DFT results

We ran PET-OMat-S (machine-learned potential) on the (10-10) surface of TaW6 [R-3] (10.3 Å film) and found that its surface energy σ is 3.30 J/m².
We ran SevenNet-0 (machine-learned potential) on SrS2O [Aea2] and found that its frequency of the highest optical mode at Γ in the computed cell is 783.5 cm-1.
We ran r²SCAN on intermetallic NiCu₃Al [Cm] and found that its net magnetization is 0.07 μB/atom.
We ran r²SCAN on intermetallic IrCo₄Pt [P-3m1] and found that its electronic density of states near the Fermi level (within about 0.2 eV) is 0.921 states/eV per atom, its spin polarization around the Fermi energy is -64.89 % and its max. atomic spin moment m_s is 2.043 μ_B.